DFT-r2SCAN run on LaSc5O9 (space group Cm), uniaxial strain ∥ [010]: -2.4% finished: total energy per atom referenced to zero strain = 5.073 meV atom⁻¹, tension-positive uniaxial stress = -5.758 GPa
DFT (LDA) run on Ag2BiAsO6 (space group C2), uniaxial strain ∥ [100]: +1.2% finished: total energy per atom referenced to zero strain = 0.880 meV atom⁻¹, tension-positive uniaxial stress = 1.729 GPa
HISS+SOC run on CdGa4Bi4Te (space group R3m), +1.5% (11-20) biaxial strain finished: total energy per atom referenced to zero strain = 4.255 meV atom⁻¹, mean in-plane normal stress in the tension-positive convention = 1.357 GPa
DFT-PBEsol run on AlBAs2 (space group P-4m2), uniaxial strain ∥ [001]: +1.6% finished: total energy per atom referenced to zero strain = 2.172 meV atom⁻¹, tension-positive uniaxial stress = 2.468 GPa
PET-MAD-S 1.6 (machine-learned potential) run on LaRh2B2O (space group I4/mmm), +1.5% shear deformation between [110] and [001] finished: total energy per atom referenced to zero strain = 0.711 meV atom⁻¹, shear stress component = 1.226 GPa
optB88-vdW run on KNbO3 (space group Amm2), -1.6% biaxial strain in the (010) plane finished: total energy per atom referenced to zero strain = 7.052 meV atom⁻¹, mean in-plane normal stress in the tension-positive convention = -5.406 GPa
DFT-r2SCAN run on CaAuF5 (space group P-1), +1% (001) biaxial strain finished: total energy per atom referenced to zero strain = 0.619 meV atom⁻¹, mean in-plane normal stress in the tension-positive convention = 0.578 GPa
CHGNet 0.3.0 (machine-learned potential) run on Pd2Cl5F3 (space group Cm), -3.6% biaxial strain in the (001) plane, other dimensions held finished: total energy per atom referenced to zero strain = 5.842 meV atom⁻¹, mean in-plane normal stress in the tension-positive convention = -1.361 GPa
PET-MAD-S 1.6 (machine-learned potential) run on ordered Rb0.5K0.5AuSe0.5S0.5 (space group Amm2), +1% (001) biaxial strain finished: total energy per atom referenced to zero strain = 0.532 meV atom⁻¹, mean in-plane normal stress in the tension-positive convention = 0.274 GPa
PET-MAD-S 1.6 (machine-learned potential) run on ordered Ga0.25Al0.75N (space group R-3m), -1% (0001) biaxial strain finished: total energy per atom referenced to zero strain = 3.531 meV atom⁻¹, mean in-plane normal stress in the tension-positive convention = -6.792 GPa
DFT-PBEsol run on rock-salt lead monoselenide (space group Fm-3m), uniaxial strain ∥ [111]: -3.6% finished: total energy per atom referenced to zero strain = 5.325 meV atom⁻¹, tension-positive uniaxial stress = -1.593 GPa
DFT (LDA) run on InGaP2 (space group P3m1), -1.5% uniaxial strain along [1-100] finished: total energy per atom referenced to zero strain = 1.759 meV atom⁻¹, tension-positive uniaxial stress = -1.661 GPa
r²SCAN+D3(BJ) run on Mo3S3Se2Te (space group P3m1), uniaxial strain ∥ [1-100]: +0.8% finished: total energy per atom referenced to zero strain = 0.692 meV atom⁻¹, tension-positive uniaxial stress = 1.375 GPa
PET-OMat-S+D3(BJ) (machine-learned potential) run on ordered SrS0.5Se0.5 (space group P4/mmm), -0.75% (110) biaxial strain finished: total energy per atom referenced to zero strain = 1.273 meV atom⁻¹, mean in-plane normal stress in the tension-positive convention = -0.975 GPa
DFT-r2SCAN run on orthorhombic potassium cyanide (space group Pmmn), +2.25% shear deformation between [001] and [100] finished: total energy per atom referenced to zero strain = 0.151 meV atom⁻¹, shear stress component = 0.100 GPa
DFT-r2SCAN run on GeGa2O4 (space group Ama2), -1% (010) biaxial strain finished: total energy per atom referenced to zero strain = 1.354 meV atom⁻¹, mean in-plane normal stress in the tension-positive convention = -1.482 GPa
MACE-MPA-0 (machine-learned potential) run on Rb2MgGeTe4 (space group I-42m), -0.8% (100) biaxial strain finished: total energy per atom referenced to zero strain = 0.497 meV atom⁻¹, mean in-plane normal stress in the tension-positive convention = -0.268 GPa
PET-OMat-S (machine-learned potential) run on zinc-blende HgSe (space group F-43m), +2% biaxial strain in the (110) plane, other dimensions held finished: total energy per atom referenced to zero strain = 6.749 meV atom⁻¹, mean in-plane normal stress in the tension-positive convention = 1.698 GPa
vdW-DF2 run on ordered Sn0.125Ge0.125Si0.75 (space group Pmm2), +4.5% shear deformation between [010] and [001] finished: total energy per atom referenced to zero strain = 8.879 meV atom⁻¹, shear stress component = 2.661 GPa
DFT-r2SCAN run on Pb3Sn3SeS5 (space group Cm), -0.75% (100) biaxial strain finished: total energy per atom referenced to zero strain = 0.518 meV atom⁻¹, mean in-plane normal stress in the tension-positive convention = -0.416 GPa
DFT-r2SCAN run on ordered Al0.25In0.75P0.5As0.25Sb0.25 (space group P1), uniaxial strain ∥ [010]: +1% finished: total energy per atom referenced to zero strain = 0.506 meV atom⁻¹, tension-positive uniaxial stress = 0.606 GPa
vdW-DF3-opt2 run on GeTe2 (germanium ditelluride) (space group Pbcn), +2.25% shear deformation between [100] and [001] finished: total energy per atom referenced to zero strain = 1.116 meV atom⁻¹, shear stress component = 0.502 GPa
rev-vdW-DF2 run on Ca3SeC3 (space group P-6m2), -2.25% uniaxial strain along [0001], other dimensions held finished: total energy per atom referenced to zero strain = 4.011 meV atom⁻¹, tension-positive uniaxial stress = -3.057 GPa
r²SCAN+SOC run on MgHgZn2Se4 (space group P-4m2), -4.5% biaxial strain in the (001) plane, other dimensions held finished: total energy per atom referenced to zero strain = 43.09 meV atom⁻¹, mean in-plane normal stress in the tension-positive convention = -6.728 GPa